With OFR2, we obtain for the Ga2Ti(001) surface (#141) (6.0 Å thick) (remark: doubtful) a mean density of states in a window of roughly ±0.2 eV centred on EF of 0.487 states/eV per atom.
Calculations on the Bi3Pd2Sr2(100) surface (#12) (10.6 Å thick) with r2SCAN yield a mean density of states in a window of roughly ±0.2 eV centred on EF of 0.254 states/eV per atom.
With PBEsol, we obtain for the SnCa3(0001) surface (#194) (11.1 Å thick) a mean density of states in a window of roughly ±0.2 eV centred on EF of 0.766 states/eV per atom.
Calculations on the Ni4Pd2Co(11-20) surface (#160) (6.4 Å thick) with PBEsol yield a mean density of states in a window of roughly ±0.2 eV centred on EF of 1.516 states/eV per atom, a spin polarization ratio near the Fermi energy of -74.89 % and a highest spin magnetic moment among all atomic sites of 1.997 μ_B.
With optPBE-vdW, we obtain for a (101) film of Fe8N (about 8 Å thick) a mean density of states in a window of roughly ±0.2 eV centred on EF of 0.943 states/eV per atom, a spin polarization ratio near the Fermi energy of -23.35 % and a highest spin magnetic moment among all atomic sites of 2.782 μ_B.
Calculations on Zn3Sr2 (#64) with r2SCAN yield a mean density of states in a window of roughly ±0.2 eV centred on EF of 0.578 states/eV per atom.
Calculations on the AuPd2La(001) surface (#51) (20.5 Å thick) with HSE06 yield a mean density of states in a window of roughly ±0.2 eV centred on EF of 0.292 states/eV per atom.
With r2SCAN+SOC, we obtain for the WHf2Si2(100) surface (#127) (13.2 Å thick) a mean density of states in a window of roughly ±0.2 eV centred on EF of 0.587 states/eV per atom.
With HSE06, we obtain for the (11-20) surface of YNi4GaAl2 (R-3m) (10.0 Å film) a mean density of states in a window of roughly ±0.2 eV centred on EF of 0.408 states/eV per atom.
With PBEsol, we obtain for the (110) surface of HfRhPdSn (F-43m) (6.9 Å film) a mean density of states in a window of roughly ±0.2 eV centred on EF of 0.593 states/eV per atom.
Calculations on hexagonal close-packed ruthenium with MS-B86bl yield a mean density of states in a window of roughly ±0.2 eV centred on EF of 0.773 states/eV per atom and a mean carrier speed at the Fermi energy of 6.650 10⁵ m/s.
Calculations on the (110) surface of Pd5Zn4Al (P4/mmm) (4.4 Å film) with BEEF-vdW yield a mean density of states in a window of roughly ±0.2 eV centred on EF of 0.451 states/eV per atom.
With HSE06, we obtain for the (001) surface of V4Pd5 (I4/mmm) (5.5 Å film) a mean density of states in a window of roughly ±0.2 eV centred on EF of 0.555 states/eV per atom.
Calculations on RhBa2 (#164) with PBEsol (remark: doubtful) yield a mean density of states in a window of roughly ±0.2 eV centred on EF of 0.627 states/eV per atom.
Calculations on the V7Ge(100) surface (#139) (10.5 Å thick) with PBEsol yield a mean density of states in a window of roughly ±0.2 eV centred on EF of 1.350 states/eV per atom.
With r2SCAN+D3(BJ)+SOC, we obtain for Zr4HfC4N (#139) a mean density of states in a window of roughly ±0.2 eV centred on EF of 0.148 states/eV per atom.
With WC, we obtain for the Al6CuLa2Si4(10-11) surface (#166) (3.6 Å thick) a mean density of states in a window of roughly ±0.2 eV centred on EF of 0.545 states/eV per atom.
Calculations on a thin (0001)-oriented layer of Ru2Mo (ca. 13 Å thick, outermost ruthenium exchanged for iron) with WC yield a mean density of states in a window of roughly ±0.2 eV centred on EF of 1.417 states/eV per atom, a spin polarization ratio near the Fermi energy of -47.17 % and a highest spin magnetic moment among all atomic sites of 2.542 μ_B.
With HISS, we obtain for CrTa2S5Se (#8) a mean density of states in a window of roughly ±0.2 eV centred on EF of 0.212 states/eV per atom, a spin polarization ratio near the Fermi energy of -100 % and a highest spin magnetic moment among all atomic sites of 2.816 μ_B.
Calculations on the GaPtGe(110) surface (#216) (6.3 Å thick) with v2-sregTM (remark: doubtful) yield a mean density of states in a window of roughly ±0.2 eV centred on EF of 0.348 states/eV per atom.
Calculations on Al2Au2Y (#139) with TM yield a mean density of states in a window of roughly ±0.2 eV centred on EF of 0.488 states/eV per atom.
With LDA, we obtain for the NbZrHf2N4(11-20) surface (#166) (4.7 Å thick) a mean density of states in a window of roughly ±0.2 eV centred on EF of 0.641 states/eV per atom.
With PBEsol, we obtain for the chromium nitride(110) surface (#87) (15.9 Å thick) a mean density of states in a window of roughly ±0.2 eV centred on EF of 0.894 states/eV per atom.
Calculations on the titanium monosulfide(11-20) surface (#194) (4.8 Å thick) with PBEsol yield a mean density of states in a window of roughly ±0.2 eV centred on EF of 0.904 states/eV per atom.
Calculations on a thin (110)-oriented layer of AlCu4 (parent-cubic {210} orientation, with a thickness of about 12 Å) with PBEsol yield a mean density of states in a window of roughly ±0.2 eV centred on EF of 0.320 states/eV per atom.
With LDA, we obtain for the BiIn2Au3(010) surface (#63) (3.8 Å thick) a mean density of states in a window of roughly ±0.2 eV centred on EF of 0.447 states/eV per atom.
Calculations on a thin (110)-oriented layer of Al5Cu4Rh (film thickness ~9 Å, {310}-oriented with respect to the parent cubic axes, Ag in place of the outermost Cu) with AM05 yield a mean density of states in a window of roughly ±0.2 eV centred on EF of 0.342 states/eV per atom.
With HISS, we obtain for the ZnNiRhTa(100) surface (#119) (3.9 Å thick) a mean density of states in a window of roughly ±0.2 eV centred on EF of 0.367 states/eV per atom.
Calculations on the InZn2AgSr(100) surface (#44) (8.7 Å thick) with r2SCAN+SOC yield a mean density of states in a window of roughly ±0.2 eV centred on EF of 0.536 states/eV per atom.
Calculations on the Rh2Cr(0001) surface (#194) (12.7 Å thick) with r2SCAN+rVV10 yield a mean density of states in a window of roughly ±0.2 eV centred on EF of 0.722 states/eV per atom.
With PBEsol, we obtain for the ordered Ta1.5Nb1.5Pt(10-10) surface (#155) (8.4 Å thick) a mean density of states in a window of roughly ±0.2 eV centred on EF of 1.099 states/eV per atom.
With r2SCAN, we obtain for the Cu2SbTe3(010) surface (#9) (7.3 Å thick) a mean density of states in a window of roughly ±0.2 eV centred on EF of 0.701 states/eV per atom.